Crystal & Symmetry & Method & Result \\
\hline
ordered W$_{0.25}$Mo$_{0.75}$ & Cmmm & SevenNet-l3i5 (machine-learned potential) & cell volume per atom 16 Å3/atom \\
Fe$_3$In$_2$ & R$\bar{3}$m & DFT (PBEsol) & unit-cell edge length a 5.218 angstrom; length of lattice vector c 19.40 angstrom; mass per unit volume 8.652 g cm⁻³; average nearest-neighbour interatomic distance 2.530 angstrom; shortest center-to-vertex distance in the Fe coordination polyhedron 2.430 angstrom; d$_{max}$ from Fe to its first coordination shell 2.802 angstrom \\